First-principles data

Crystal & Symmetry & System & Functional & Result \\
\hline
KOs$_{2}$S$_{6}$ & No. 227 & - & MACE-MPA-0 (machine-learned potential) & formation energy -0.16 eV per atom \\
CdSnS$_{3}$ & - & 2D sheet & DFT (PBEsol) & lattice constant a 3.791 Å; mean distance to the nearest neighbour 2.544 Å; height between the outermost atoms 6.174 Å; shortest distance from Sn to its first shell of neighbours 2.601 Å; longest distance from Sn to its first shell of neighbours 2.660 Å \\
CoNiCuAl$_{3}$ & No. 38 & - & SCAN & calculated band gap 0.00 eV \\
SnPtTe$_{4}$ & No. 10 & (010) plane strained biaxially by -1% & DFT-LDA & energy relative to the unstrained cell 1.844 meV/atom; mean in-plane stress, positive in tension -1.198 GPa \\